C on Si's site next to interstitial Na in alpha-quartz SiO2 (P3221) (charge +1) was studied in DFT (r2SCAN) (remark: such values missed their lab check), where its Si 2p binding energy shift relative to defect-free bulk in the initial-state approximation (single atom 3.8 Å from the defect centre) equals 0.94 eV and its Si 2p binding energy shift relative to defect-free bulk in the initial-state approximation (single atom 4.2 Å from the defect centre) equals 1.05 eV. Within DFT (r2SCAN), an O atom (bonded to 1 In, 2 Ga and 1 Zn; 2.78 Å from the defect) at an O vacancy holding two H (charge +2; as one H on metal and a hydroxyl; the missing O was bonded to 2 Ga and 1 Zn; nearest metals Ga at 1.8 Å, Ga at 1.9 Å, Zn at 2.5 Å, Zn at 3.9 Å and Ga at 3.9 Å) in amorphous InGaZnO4 (remark: such values missed their lab check; a learned potential made the glass) is found to have a ¹⁷O quadrupolar coupling constant C_Q of 3.61 MHz and an electric field gradient asymmetry parameter of 0.84. The reaction 1/2 N2(g) → N(surface) on initially clean Ge(100)-p(2×2) with buckled dimers after adsorption of 6.3 N atoms per nm² (cell area 1.28 nm²) was studied in RPBE//r2SCAN+rVV10 (remark: r2SCAN+rVV10 missed its lab check on metals; a rebuilt layer, which a real surface needn't reach), where its coverage-averaged reaction energy, 0 → this coverage equals 0.53 eV and its average reaction energy from 3.1 per nm² to this coverage equals 0.57 eV. The reaction BH3(g) + H* → BH2* + H2(g) (exchange with a surface group; the two bonds swap partners) at a surface Si atom at a step's edge on stepped H-covered Si(001)-(2×1) with SB steps of the nonrebonded type (surface supercell of 4.73 nm²) was studied in rev-vdW-DF2//r2SCAN+rVV10 (remark: not checked against measurements; a higher saddle may lie on the way; the saddle covers only a later part of the step), where its activation energy from the adsorbed state equals 0.81 eV, its transition state energy with respect to the isolated reactants equals 0.02 eV and its reverse barrier from the adsorbed products equals 0.19 eV.